rVV10 run on monoclinic C₆H₇NO₃ (P2₁/m, no. 11) finished: mean electron effective mass = 2.95 m_e
r2SCAN meta-GGA run on orthorhombic strontium pyrotantalate (Cmc2₁, no. 36), under uniaxial strain of +1.5% in the [010] direction finished: mean electron effective mass = 0.73 m_e
r2SCAN meta-GGA run on rhombohedral magnesium metagermanate (R32, no. 155) finished: mean electron effective mass = 0.33 m_e
r2SCAN meta-GGA run on CaAl2ZrO6 (R32) (remark: doubtful) finished: mean electron effective mass = 1.41 m_e
GGA-PBEsol run on Zn2SSe (P3m1) finished: mean electron effective mass = 0.14 m_e
GGA-PBEsol run on monoclinic Mg₃CdZn₂S₆ (Cm, no. 8) finished: mean electron effective mass = 0.21 m_e
r2SCAN meta-GGA run on rhombohedral Ba₃ZnSe₄ (R3̄c, no. 167) finished: mean electron effective mass = 0.86 m_e
TM run on orthorhombic BaSrPb₂Zn₂N₄ (Amm2, no. 38) finished: mean electron effective mass = 0.23 m_e
r²SCAN+D3(BJ) run on orthorhombic perfluoromethane (Fdd2, no. 43) finished: mean electron effective mass = 0.67 m_e
r²SCAN+rVV10 run on scheelite-type strontium molybdate(VI) (I4₁/a, no. 88) finished: mean electron effective mass = 2.50 m_e
PBEsol+D3 run on InAl3P4 (P-4m2) (remark: doubtful) finished: mean electron effective mass = 0.33 m_e
DFT-LDA run on triclinic Na₂H₁₆SO₁₂ (P1̄, no. 2), (001) in-plane biaxial strain of +1.5% finished: mean electron effective mass = 0.52 m_e
r²SCAN+D3(BJ)-ATM run on triclinic C₈H₂₆Al₂N₄ (P1̄, no. 2), (001) in-plane biaxial strain of +1% finished: mean electron effective mass = 1.18 m_e
AM05 run on trigonal lanthanum lutetium oxide (P3m1, no. 156), under uniaxial strain of -0.75% in the [112̄0] direction (remark: doubtful) finished: mean electron effective mass = 1.10 m_e
GGA-PBEsol run on tetragonal CaPbTe₂ (P4/mmm, no. 123) finished: mean electron effective mass = 0.13 m_e
EV93 run on HgIn4P4Se (R3m) finished: mean electron effective mass = 0.08 m_e
TASK run on ZrPtS4 (C2/m) finished: mean electron effective mass = 0.87 m_e
GGA-PBEsol run on tetragonal silicon(IV) selenide (I4̄2d, no. 122), at 6 gigapascals finished: mean electron effective mass = 0.34 m_e
GGA-PBEsol run on orthorhombic Li₃AuI₄ (Amm2, no. 38), with the lattice vectors of Li₃AgI₄ finished: mean electron effective mass = 0.23 m_e
HSE06+D3(BJ) run on monoclinic AsFCl₂ (Cm, no. 8) finished: mean electron effective mass = 0.94 m_e
rVV10 run on GeH3BCl5NSi (P21/m), at 2 GPa finished: mean electron effective mass = 1.92 m_e
TM run on C26H12S8 (P-1) (remark: doubtful) finished: mean electron effective mass = 3.14 m_e
GGA-PBEsol run on rhombohedral BaIn₂SnO₆ (R3̄, no. 148) finished: mean electron effective mass = 0.34 m_e
AM05 run on orthorhombic MgPb₂ZnTe₄ (Pmm2, no. 25) finished: mean electron effective mass = 0.29 m_e